- Tl2PbHfSe4 in C2/c: r2SCAN+rVV10 density 8.24 g cm⁻³, energy relative to competing phases -11 meV atom⁻¹, E_coh 4.11 eV per atom